DFT results

1. Nb2MnTe4 [C2/m], parallel spins: PBEsol unit cell dimension a 14.63 Å, b 3.663 Å, lattice constant c 6.730 Å, crystal density 7.709 g/cm³, average nearest-neighbor distance 2.730 Å
2. C4H5BrClN3 [P-1]: r2SCAN+D3(BJ) lowest zone-centre optic mode frequency (negative when imaginary) 47.97 cm⁻¹
3. Cr4GaTe4Se4 [F-43m], lattice parameters set to Mo4GaTe4Se4 values: MS1 DOS near EF (about ±0.4 eV) 0.233 states/eV per atom, spin polarization near EF 80.43 %, maximum local spin moment 2.936 Bohr magnetons
4. HfTiIr4Zn2 [P4/mmm], P4/mmm ordered phase, 100% dissimilar pairs: r2SCAN average volume per atom 14.7 Å³/atom